1. α-quartz silicon dioxide, point defect Y_{Si}, net spin moment: 1 μB for charge 0, 0 μB for charge -1: HISS (remark: it has rearranged away from the named sites; such values missed their lab check) photon energy of vertical emission on electron capture at charge 0, if radiative 3.70 eV, vertical photoionisation energy for electron release from charge state -1 8.22 eV, vertical PL energy, valence band hole captured by the defect at q = -1 0.76 eV, Franck-Condon photoionization energy for hole release from charge 0 5.27 eV
2. hydroxylated m-ZrO2(-111) surface (4.5 bridging OH/nm²), reaction O-[C3H9Si]* + Zr(NMe2)4 → O-Zr(NMe2)3* + [C3H9Si]NMe2 (Zr(NMe2)4 = tetrakis(dimethylamido)zirconium) at a full inhibitor layer of (dimethylamino)trimethylsilane (bound by SiMe3(NMe2) + H* → SiC3H9* + C2H7N; 3.0 per nm²), less one molecule per cell,, simulation cell cross-section 1.33 nm²: ωB97M-V//r²SCAN+rVV10 (remark: not checked against measurements) adsorbed-product state energy with respect to the isolated reactants -0.63 eV, overall energy change of reaction from isolated reactants to isolated products -0.49 eV
3. reaction Cu(P(CH3)3)(Cp)* + O* → Cu(cyclo[CCHCHCHCH])(P(CH3)3)* + OH* on Cu(111): harmonic transition-state theory on optB88-vdW//rev-vdW-DF2 (remark: the same calculation in rev-vdW-DF2 missed its lab check on barriers; a lower minimum lies just before the saddle) log10(kf/s⁻¹) at 200 °C, per site at unit coverages 10.4, log10(kf/s⁻¹) at 300 °C, per site at unit coverages 10.9, log10(kf/s⁻¹) at 400 °C, per site at unit coverages 11.2
4. an adlayer of NO on Mo(321), 1.11 nm² cell: RPBE//rev-vdW-DF2 average E_ads at 5.4 adsorbates/nm², negative for exothermic adsorption -2.89 eV, average E_ads at 9.0 adsorbates/nm², negative for exothermic adsorption -2.64 eV, average E_ads at 10.8 adsorbates/nm², negative for exothermic adsorption -2.59 eV, average E_ads at 16.2 adsorbates/nm², negative for exothermic adsorption -1.82 eV
5. wurtzite AlN with P on 2.08% of the anion sites, stress-free, Al48PN47 cell, single domain: LDA (remark: not checked against measurements) C11 385 GPa, C12 141 GPa, C13 110 GPa, C33 361 GPa, C44 112 GPa
6. N* on Ir(111): RPBE//rev-vdW-DF2 (remark: the same calculation in rev-vdW-DF2 missed its lab check) E_f (vs. NH3(g), H2(g)) 0.91 eV
7. amorphous In-Ga-Zn oxide (In:Ga:Zn = 1:3:2), O atom (bonded to 1 Ga and 2 Zn at 1.79 to 1.94 Å) (the lower in coupling of 2 such), defect-free, quenched sample 2: HSE06 on r²SCAN geometries (remark: such values missed their lab check; a learned potential made the glass) ¹⁷O quadrupole coupling C_Q (eQV_zz/h) 4.53 MHz
8. a-HfO2 with an OH site density of 6.7 sites/nm², reaction O-H* + HfCpCl3 → O-Hf(C5H5)Cl2* + HCl (HfCpCl3 = trichloro(cyclopentadienyl)hafnium) at a full inhibitor layer of (dimethylamino)trimethylsilane (bound by SiMe3(NMe2) + H* → SiC3H9* + C2H7N; 2.5 per nm²), A = 1.19 nm², P = 10 Pa: transition-state theory on HSE06-D3(BJ)//r²SCAN+rVV10 (remark: not checked against measurements; from a constrained structure, not a true saddle; one patch of a glass that a learned potential made; with estimated vibrations) log10 of the net rate per site in s⁻¹ at 150 °C, ignoring competing reactions -11.0, log10 of the net rate per site in s⁻¹ at 250 °C, ignoring competing reactions -9.5, log10 of the net rate per site in s⁻¹ at 350 °C, ignoring competing reactions -8.4
9. gas-phase reaction SiMe3(OMe) + H2O → SiMe3(OH) + MeOH: r²SCAN-D4//PBE0-D3(BJ) (remark: not checked against measurements; the barrier from the reactants' complex may be much higher) ΔH^‡ at 298 K for one step, referenced to isolated reactants 112.6 kJ mol⁻¹
10. bare Ru(0001), HfI4 adsorbed on a full inhibitor layer of trimethoxy(propyl)silane (bound by Si(nPr)(OMe)3 → SiC6H15O3* + ½ H2; 1.9 per nm²), less one molecule per cell,, 1.57 nm² cell: transition-state theory on r²SCAN+rVV10 (remark: not checked against measurements; with estimated vibrations) Arrhenius parameter Ea of molecular desorption at 250 °C 5.12 eV, log₁₀ of the Arrhenius prefactor for desorption of the intact molecule, in s⁻¹, at 250 °C 18.5, log10 k_des (k_des in s⁻¹) for desorption of the intact molecule at 150 °C -42.4, log10 k_des (k_des in s⁻¹) for desorption of the intact molecule at 250 °C -30.8, log10 k_des (k_des in s⁻¹) for desorption of the intact molecule at 350 °C -22.9
11. hafnon (hafnium orthosilicate), point defect Sb_{Hf}, charge -1, atom: O with 1 Si at 1.61 Å, 1 Hf at 2.16 Å and 1 Sb at 2.24 Å, 2.2 Å from the defect: PBEsol ΔSCF on r²SCAN geometries (remark: such values missed their lab check) O 1s binding energy shift with respect to the pristine bulk -0.72 eV
12. wurtzite AlN with Y on 16.7% of the cation sites, (0001) film at +2% biaxial strain, one quasi-random Al40Y8N48 cell, uniform polarization reversal through the layered hexagonal structure: r²SCAN (remark: not checked against measurements) switching barrier Eb 283.3 meV per formula unit, energy of the switched state relative to the initial state, with the dopant sites unchanged 3.0 meV per formula unit
13. Si2N2O (Cmc21), B on Si's site, charge -1, C1 symmetry, local vibrational mode: the 2nd highest of 3, mostly of atoms other than the defect's B, in a phonon gap: RPBE at r²SCAN's lattice (remark: its lab check passed, but had no case like this) harm. freq. 836 1/cm
14. a rearranged form of amorphous Al2O3 with OH, after adsorbing 3.6 HCl per nm², 1.11 nm² cell: r²SCAN+rVV10 (remark: a rebuilt layer, which a real surface needn't reach; from a provisional projection; one patch of a glass that a learned potential made) mean ICOHP per Cl–Al bond, added Cl with 1 Al neighbours -6.47 eV, mean Cl-Al bond order (ICOBI) for added Cl bonded to 1 Al 0.73
15. rutile-type TiO2 with 2 substitutional La on the Ti sublattice and 1 vacancy on the O sublattice per 8-formula-unit cell, lowest-energy configuration found, (110) film coherently strained to SnO2, space group P1: PBEsol (remark: not checked against measurements; the rutile cell is probably only metastable; the rutile cell is partly reconstructed; for one orientation of the dopants) lowest zone-centre optical mode frequency (23-atom cell, LO–TO splitting neglected) 65 1/cm, maximum optical phonon frequency at Γ (23-atom cell, LO–TO splitting neglected) 871 1/cm
16. cleavage of the IrF3–OH bond in gas-phase IrF3(OH): ωB97M-V//ωB97X-D3(BJ) (remark: not checked against measurements) bond strength (BDE, 0 K) 3.13 eV